K3Na2Cl5 (Immm) | PBE | theoretical VBM–CBM gap: 4.96 eV
AlTiCN (P4/mmm), on the lattice of VTiCN | PW91 | theoretical VBM–CBM gap: 0.00 eV